Simulation summary

compound & space group & functional & result \\
\hline
cubic PbPa3B & Pm-3m & r2SCAN+rVV10 & crystal density 13.00 g/cm3; E_compound − E_competing phases 196 meV per atom; atomisation energy per atom 6.07 eV per atom; DOS at EF 1.14 per eV per atom \\
monoclinic NbTiSe4 & Cm & r2SCAN+rVV10 & crystal density 5.66 g/cm3; E_compound − E_competing phases 87 meV per atom; atomisation energy per atom 4.82 eV per atom; DOS at EF 0.20 per eV per atom \\
orthorhombic NiHfP & Pnma & DFT (r2SCAN) & crystal density 10.84 g/cm3; E_compound − E_competing phases 47 meV per atom; atomisation energy per atom 5.91 eV per atom; DOS at EF 0.44 per eV per atom \\
inverse perovskite AuRb3O & - & r2SCAN+rVV10 & crystal density 4.82 g/cm3; E_compound − E_competing phases 35 meV per atom; atomisation energy per atom 2.57 eV per atom \\